Simulation summary

crystal & symmetry & case & theory & remark & density of states within about 0.4 eV of the Fermi level [states/eV per atom] \\
\hline
Hg$_2$PoTe & P4/mmm & - & PBEsol+SOC & - & 0.520 \\
Pt$_4$NiCuAl$_9$ & Cm & V$_\text{Al}^{0}$ (site 1 of 9), 45-atom supercell & DFT (PBEsol) & - & 0.453 \\
ordered In$_{0.75}$Ga$_{0.25}$P$_{0.5}$Sb$_{0.5}$ & Pm & Cd$_\text{In}$ (site 1 of 3), 1 out of 12 & optB88-vdW & - & 0.145 \\
ScTe3 & - & neutral Te vacancy (6-fold site) in a sheet, 32-atom cell & mBEEF & - & 0.240 \\
CaAu4Al8Si & P4mm & Ag substituting for Au (site 4 of 4), 1 in 8 & DFT (PBEsol) & doubtful & 0.276 \\
Ta$_3$Pd & Pm-3n & - & HSE06 hybrid DFT & - & 0.789 \\
La$_2$Pd$_3$Zn$_4$Al & P-4m2 & He$_\text{i}^{0}$, 30-atom supercell & DFT (PBEsol) & - & 0.511 \\
Sc2Ga2Al & P4/mbm & neutral Al-on-Sc antisite, 30-atom cell & MS-B86bl & - & 0.464 \\
In$_4$Sn$_5$ & I4/mmm & Ga$_\text{Sn}$ (next to 8 In and 4 Sn), 1 out of 15 & vdW-DF2 & doubtful & 0.467 \\
Ir$_3$RhIn$_4$ & I4/mmm & Ir$_\text{In}^{0}$, 32-atom supercell & r2SCAN meta-GGA & - & 0.535 \\
TaRh$_2$ & Pnma & - & HSE06 hybrid DFT & - & 0.409 \\
D022 TiAl3 & I4/mmm & Au substituting for Ti, 1 in 9 & r2SCAN-L & - & 0.446 \\